Calculated properties

[r²SCAN] P solute at the bcc Mo Σ5 (001) twist grain boundary, substituting for Mo 0.4 Å from the boundary plane, one solute atom per 0.99 nm² (remark: this method missed its lab check): solute segregation energy, referenced to a substitutional site in bulk Mo (negative values favour segregation) = -1.78 eV
[r²SCAN] Mn solute atom at a CSL interface of Mo(110) and Ru(0001), one solute atom per 1.05 nm², matched at 15:16 surface cells, rotated by 24.7°, Ru strained by 3% and 0.9% (remark: not checked against measurements; an idealized interface, with no sites tried inside the Ru): ΔE_seg for the most stable segregation site, bulk Mo substitutional reference (negative = attractive) = -0.27 eV
[r²SCAN] In at the coincidence interface of Mo(110) with β-Si3N4(0001), one solute atom per 1.05 nm², matched at 15:2 surface cells, rotated by 19.5°, Si3N4 strained by 3.6% and 1.5% (remark: not checked against measurements; an idealized interface, with no sites tried inside the Si3N4): ΔE_seg for the most stable segregation site, bulk Mo substitutional reference (negative = attractive) = -1.13 eV
[r²SCAN] Pd segregant at the O-terminated Mo(110)/SiO2(0001) coincidence interface (SiO2 as α-quartz), substituting on the most open Mo site, one solute atom per 1.19 nm², matched at 17:6 surface cells, rotated by 4.7°, SiO2 strained by -0.9% and -4.3% (remark: not checked against measurements; an idealized interface, with no sites tried inside the SiO2; the partner has distorted): solute segregation energy, referenced to a substitutional site in bulk Mo (negative values favour segregation) = -0.25 eV
[GGA-PBEsol] Ga at the Mo/TiN coincidence phase boundary, (110) plane of Mo against the Ti-terminated (111) plane of TiN, one solute atom per 0.98 nm², matched at 14:13 surface cells, rotated by 0.8°, TiN strained by 0.2% and -2.7% (remark: not checked against measurements; an idealized interface, with no sites tried inside the TiN): ΔE_seg for the most stable segregation site, bulk Mo substitutional reference (negative = attractive) = -0.38 eV
[r²SCAN] In segregant at the Ta-terminated Mo(110)/WC-type TaN(0001) coincidence interface, substituting on the most open Mo site, one solute atom per 1.05 nm², matched at 15:14 surface cells, rotated by 0.4°, TaN strained by 1.4% and -0.7% (remark: not checked against measurements; an idealized interface, with no sites tried inside the TaN): solute segregation energy, referenced to a substitutional site in bulk Mo (negative values favour segregation) = -0.18 eV
[r²SCAN] Nb solute atom at a CSL interface of Mo(110) and Ti(0001), most stable interstitial site, one solute atom per 1.05 nm², matched at 15:14 surface cells, rotated by 0.4°, Ti strained by 1.4% and -0.6% (remark: not checked against measurements; an idealized interface, with no sites tried inside the Ti; the partner has distorted; may depend strongly on the coverage): solute segregation energy, referenced to a substitutional site in bulk Mo (negative values favour segregation) = -0.03 eV